At the B2GP-PLYP-D3(BJ)//ωB97X-D3(BJ) level, gaseous AlMe2(dmp) (name: (3-dimethylaminopropyl)dimethylaluminium) (remark: not checked against measurements) shows a vertical ionization energy of 8.43 eV and an adiabatic ionization energy of 7.38 eV.
At the r²SCAN-D4//ωB97X-D3(BJ) level, gaseous FeCp (name: (cyclopentadienyl)iron) (remark: a ground state's spin is unsure) shows a vertical ionization energy of 6.86 eV and an adiabatic ionization energy of 6.67 eV.